Computed values

When a surface Ru atom (bonded to H and 9 Ru, and to Si of the adsorbate; 0.1 Å above the adsorbate-free surface's top heavy atom; one of 2 alike) beside reacted SiH3(NEt2) (split into C4H10NSi (on Ru) and 3 × H (on Ru)) on bare Ru(0001) (coverage 0.99 per nm²) is calculated with RPBE ΔSCF on r²SCAN+rVV10 geometries (remark: its lab check passed, but had no case like this; other products may be lower), the BE(Ru 3d5/2) relative to the Fermi edge with single-line experimental calibration is 279.64 eV and the EB(Ru 3d5/2) − EB(substrate Ru 3d5/2) is -0.35 eV.

We ran HISS on O interstitial in amorphous In-Ga-Zn-O (In:Ga:Zn = 1:2:1) (at a site where it rests at charge 0 as a peroxide ion, with O bonded to Ga at 1.93 Å, Zn at 2.11 Å, and O bonded to Ga at 1.93 Å, In at 2.23 Å, Fermi level at the conduction band minimum, against ½O2) (remark: a learned potential made the glass; not checked against measurements, and a related check on crystals missed; one site in one model) and found that its E_form, charge state 0 is 1.17 eV and its E_form, charge state -2 is -1.90 eV.

When an In atom (with a share of the trapped electrons; neighbours O at 2.12, 2.15 and 2.23 Å; nearest metal Ga at 2.67 Å; 1.44 Å from the defect) at an O vacancy (charge 0; the missing O was bonded to 2 In, 1 Ga and 1 Zn; nearest metals In at 1.4 Å, Ga at 1.6 Å, In at 2.5 Å, Zn at 2.6 Å and Ga at 3.7 Å) in a-In–Ga–Zn–O with cation ratio In:Ga:Zn = 1:3:2 is calculated with r2SCAN (remark: such values missed their lab check, which had only other elements; a learned potential made the glass; the sign means little, as η is near 1), the C_Q(¹¹⁵In) is 316 MHz and the electric field gradient asymmetry parameter is 0.96.

We ran ωB97M(2) with measured sublimation enthalpies and rev-vdW-DF2's formation energy of the solid on the reaction 2 NiCp(NO)(g) + 10 Al(CH3)2Cl(g) → Ni2Al3(s) + 2 AlCp(g) + 5 Al(CH3)Cl2(g) + 2 HCN(g) + 2 CO(g) + 5 H2(g) + 11 CH3(g) (remark: the same calculation in ωB97M-V missed its lab check) and found that its heat of reaction at 298 K (ΔH) is 20.47 eV.

We ran r²SCAN+rVV10//rev-vdW-DF2 on the conversion of adsorbed N₂H₄ and adsorbed fluorine into adsorbed NH₂NH and adsorbed HF on Mo(110) (remark: not checked against measurements) and found that its ΔEr (each adsorbed species calculated separately) is 0.54 eV.

When the reaction [C2H3O2]* + MoCl5 → Cl* + [C2H3O2]MoCl4* at a full inhibitor layer of acetic acid (bound by AcOH + OH* → C2H3O2* + H2O; 4.5 per nm²), less one molecule per cell, on hydroxylated m-ZrO₂(1̄11) slab carrying 4.5 bridging OH per nm² (surface cell area 1.33 nm², p = 10 Pa) is calculated with transition-state theory on HSE06-D3(BJ)//r²SCAN+rVV10 (remark: not checked against measurements; from a constrained structure, not a true saddle; in the adsorbed product the ligand only bridges to the surface; the product can fall back, so it assumes a further step that takes 1 s; the true top may be higher; with estimated vibrations), the base-10 logarithm of the per-site net rate in s⁻¹ at 250 °C, assuming no competing reactions is -2.4, the base-10 logarithm of the per-site net rate in s⁻¹ at 400 °C, assuming no competing reactions is -4.9 and the base-10 logarithm of the per-site net rate in s⁻¹ at 550 °C, assuming no competing reactions is -6.6.

When substitutional O on the Te site in freestanding GaTe monolayer is calculated with HSE06 (remark: such sites, shapes and spins missed their lab check), the net magnetic moment from spin at q = 0 is 0.0 Bohr magnetons, the nearest-neighbor distance of the O atom (to Ga) in the 0 charge state is 1.98 Å, the net Bader charge of O in the 0 charge state is -1.31 e, the net magnetic moment from spin at q = -1 is 1 Bohr magnetons, the nearest-neighbor distance of the O atom (to Ga) in the -1 charge state is 1.97 Å and the net Bader charge of O in the -1 charge state is -1.31 e.

We ran HSE06 on r²SCAN+rVV10 geometries on polar orthorhombic (Pca21) ZrO2 with Ti on 6.25% of the cation sites ((001) film at -2% biaxial strain, one quasi-random Zr30Ti2O64 cell, uniform polarization reversal with the polar and spacer layers swapping roles) (remark: not checked against measurements) and found that its energy barrier for polarization reversal is 42.0 meV per formula unit.

When an isolated pair of neutral Nb and W atoms (lowest electronic state found, relative to the separate atoms) is calculated with scalar-relativistic LDA (remark: not checked against measurements; lacks spin-orbit coupling, which matters here), the interaction energy ΔE_int at 1.8 Å is -5.210 eV and the interaction energy ΔE_int at 2 Å is -6.784 eV.

We ran transition-state theory on r²SCAN+rVV10 on the reaction MoO2Cl2 → MoO2Cl2* (in which the surface's O-Si bond parts) at a full inhibitor layer of aniline (bound by aniline → C6H6N* + H*; 1.4 per nm²) on dried amorphous SiO2, with strained, exposed Si and 1.4 free OH per nm² (1.45 nm² cell, gas at 10 Pa) (remark: not checked against measurements; one patch of a glass that a learned potential made; the product can fall back, so it assumes a further step that takes 1 s; the slab has a lower form; with estimated vibrations) and found that its base-10 logarithm of the per-site net rate in s⁻¹ at 250 °C, assuming no competing reactions is -3.3, its base-10 logarithm of the per-site net rate in s⁻¹ at 400 °C, assuming no competing reactions is -5.8 and its base-10 logarithm of the per-site net rate in s⁻¹ at 550 °C, assuming no competing reactions is -7.3.

When the reaction Ti(CH3)(Cp)* → Ti(CH3)* + (Cp)* on Si-terminated C49-TiSi2(021) (axes a < c < b) is calculated with r²SCAN+rVV10//rev-vdW-DF2 (remark: this method puts whole depositions too far uphill), the ΔEr (each adsorbed species calculated separately) is 1.12 eV.

When an interstitial H2O (molecular or as 2 OH) in a-In-Ga-Zn-O with In:Ga:Zn = 4:2:3 (at a site beside a void where it rests at charge 0 as two hydroxyls, with O bonded to Zn at 2.02 Å, In at 2.18 Å, In at 2.43 Å, and O bonded to Zn at 2.01 Å, Zn at 2.07 Å, In at 2.42 Å) is calculated with HISS (remark: a learned potential made the glass; not checked against measurements, and a related check on crystals missed; one site in one model), the E(2 OH) − E(intact molecule) is -0.31 eV.

We ran r²SCAN+rVV10 on a ferroelectric o-phase (Pca21) ZrO₂ (001) layer between two grounded Ru (0001) contacts (8 cation planes thick, hcp Ru strained to fit the film, abrupt single-domain model, polarization counted from cubic fluorite, at the interface that the polarization points away from) (remark: not checked against measurements; the electrode is strained by up to 5.5%) and found that its areal density of O(film)–Ru(electrode) contacts is 12.5 per nm², its d_min(O_film–Ru_electrode) is 2.00 Å, its average length of interfacial contacts between O atoms of the film and Ru atoms of the electrode is 2.13 Å, its areal density of Zr(film)–Ru(electrode) contacts is 23.8 per nm², its d_min(Zr_film–Ru_electrode) is 3.07 Å and its average length of interfacial contacts between Zr atoms of the film and Ru atoms of the electrode is 3.50 Å.

We ran HSE06 ΔSCF on an O atom (bonded to 2 Si at 1.61 to 1.62 Å with an angle of 170°; 2.3 Å from the defect's centre; 2.1 Å into the amorphous SiO2 from the interface) at an O vacancy (charge 0; 0.2 Å into the amorphous SiO2 from the interface) in a stack of SiO₂/Si(001) (model 2) (remark: atoms' shifts narrowly missed their lab check; one small model of the interface) and found that its O 1s chemical shift from the average binding energy in the bulk-like region of the amorphous SiO₂ in the absence of the defect is -0.48 eV.

When a Zn atom (bonded to 4 O; 3.54 Å from the defect) at an O vacancy holding two H (charge 0; as two H on metals; the missing O was bonded to 2 In, 1 Ga and 1 Zn; nearest metals Zn at 2.0 Å, Ga at 2.4 Å, In at 2.5 Å, In at 2.5 Å and Ga at 3.3 Å) in a-InGaZnO₄ at a low density of 4.75 g/cm³ is calculated with HSE06 on r²SCAN geometries (remark: such values missed their lab check; a learned potential made the glass), the ⁶⁷Zn quadrupolar coupling constant C_Q is 35.7 MHz.

When ZrPdGe (Pnma, no. 62) (r2SCAN-relaxed structure, b < a < c) is calculated with r²SCAN + Boltzmann transport with a constant relaxation time (remark: this method missed its lab check on Hall coefficients for a constant mean free path; its Fermi surface is small, so slight doping could change this greatly), the ordinary low-field Hall coefficient RH for B ∥ a at 295 K (negative for electrons) is -270 ×10⁻¹⁰ m³/C, the ordinary Hall coefficient R0 at 295 K in a weak field parallel to b (negative for electron-like carriers) is 88.5 ×10⁻¹⁰ m³/C, the low-field ordinary Hall coeff. (295 K, B ∥ c, n-type negative) is 96.6 ×10⁻¹⁰ m³/C and the ordinary Hall effect (OHE) coefficient averaged over orientations at 295 K (weak field, negative for electrons) is -28.3 ×10⁻¹⁰ m³/C.

We ran r²SCAN+rVV10 with PBEsol's Born charges and ε∞ on rutile-phase TiO₂ containing 1 Y and 1 Sb in place of Ti atoms per 8 formula units (lowest arrangement found, stress-free, space group C2/m, the ideal rutile cell's axes a ≤ b, single domain at 0 K and fixed strain) (remark: this method missed its lab check; functionals disagree on whether it's polar; undoped rutile TiO2 comes out much too soft) and found that its minimum principal static relative permittivity is 25.1, its intermediate principal value of the static permittivity tensor is 141 and its max. principal static k-value is 147.

When an I atom (bonded to 2 Ru and Al of the surface) of reacted TiI4 (split into I3Ti (on Al and Ru) and I (on Al and Ru)) on bare RuAl(110) (coverage 1.00 per nm²) is calculated with RPBE ΔSCF on r²SCAN+rVV10 geometries (remark: its lab check passed, but had no case like this; other products may be lower), the BE(I 3d5/2) relative to the Fermi edge with single-line experimental calibration is 619.70 eV.

When vacancy-containing CaTiO₃ perovskite (1 Ti-site and 2 O-site vacancies in 8 formula units) (most stable configuration found, fully relaxed cell) is calculated with r²SCAN+rVV10 (remark: not checked against measurements), the energy relative to 0.875 perovskite CaTiO3 + 0.125 rock-salt CaO is 452.2 meV per formula unit.

We ran HSE06-D3(BJ)//r²SCAN+rVV10 with a ωB97M-V cluster correction on the reaction GeCl2(g) → GeCl2* (addition to dangling bonds; the Ge atom bridges the two sites) at two bonded surface atoms (bare Si and bare Si) on otherwise H-covered Si(110) (1.25 nm² cell) (remark: not checked against measurements) and found that its E_rxn (product vs. separated reactants) is -1.26 eV.

We ran r²SCAN on HSE06 geometries on F on C's site in 4H-SiC (P63mc) (4H polytype, charge 0, spin 1/2, on the quasi-cubic site of C, about Cs symmetry, nucleus: C with 4 Si at 1.87 to 1.89 Å, 4.4 Å from the atom with the most spin, mean of 2 alike) and found that its atomic spin population (Voronoi partitioning) is 0.020 electrons.

When a missing In atom in zinc-blende InP (F4̄3m, no. 216) (spin state with total moment 2 μB for defect charge -1 and 1 μB for defect charge -2) is calculated with r2SCAN (remark: the same atoms are lower as another defect; the spin is unsure; this method missed its lab check), the (−1/−2) thermodynamic transition level above the valence band edge is 0.46 eV and the (−1/−2) thermodynamic transition level below the conduction band edge is 0.57 eV.

We ran PBE0-D3(BJ) on r²SCAN+rVV10 geometries on one Ne atom in low-k organosilicate glass (SiCOH) with a 1:1 CH3:Si ratio (Si₂₂C₂₂O₃₃H₆₆ supercell) (most stable site in a single supercell, center 2.48 Å from the nearest unperturbed host atom, shortest guest–host distance d(Ne–H) = 2.69 Å) (remark: not checked against measurements; the glass is a bond-switching model) and found that its insertion energy (from the gas phase, negative when bound) is -0.06 eV.

We ran DD-RSH-CAM on interstitial Cl in rutile GeO2 (P42/mnm) and found that its closest chlorine–oxygen distance, charge state +3 is 1.60 Å, its closest chlorine–oxygen distance, charge state +2 is 1.74 Å, its closest chlorine–oxygen distance, charge state +1 is 1.69 Å and its closest chlorine–germanium distance, charge state -1 is 2.14 Å.